## α-cristobalite SiO₂ (101) with silanol number αOH = 4.9 nm⁻² (single silanols), C atom (in C6H17HfN2Se; bonded to 2 H, N and C; one of 2 alike) of the adsorbed product of the step O-Hf(NEtMe)3* + H2Se → O-Hf(NEtMe)2(SeH)* + HNEtMe (earlier: Hf(NEtMe)4 binds at O-H and loses NEtMe as HNEtMe), surface concentration Γ = 0.61 nm⁻²
r2SCAN+rVV10 results
remark: the product may have lower forms
bonded C–H distance: 1.10 angstrom
bonded C–N distance: 1.46 angstrom
C-C bond distance: 1.53 angstrom
height h above the top non-H atom of the adsorbate-free slab: 2.1 angstrom